Simulation summary

Mg6MnAs2 (space group P-62m) by TPSS -> volume 20.2 Å^3/atom